First-principles data

amorphous SiO2 with 4.1 F per nm², etch step (*O)SiF3 + CF3(g) → *O• + SiF3(CF3)(g) (CF3• breaking the last Si-O back bond, from the Si side; once the site has reacted with 2 HF), at a site where one Si atom starts bonded to F at 1.56, F at 1.57, F at 1.57, O at 1.60 Å, 1.45 nm² cell by r2SCAN+rVV10 (remark: not checked against measurements; one patch of a glass that a learned potential made; one site of one small amorphous model; other bonds change too; the surface is metastable, as it has a lower form) → reaction energy (from the separated reactants to the separated products) 2.98 eV, reaction energy (from the separated reactants to the adsorbed products, before desorption) 2.41 eV, desorption energy of the gaseous product 0.57 eV
surface reaction SiH2I2(ad) → SiHI2(ad) + H(ad) on the Si termination of C54-TiSi2(111) in the presence of 5.9 preadsorbed I atoms per nm², surface cell area 1.36 nm² by RPBE//rev-vdW-DF2 (remark: not checked against measurements; the surface itself rearranges; the layer rearranges into a higher form than its reference, and a lower one may exist; the layer has a lower arrangement that the search missed) → reaction energy (each species adsorbed separately) 0.90 eV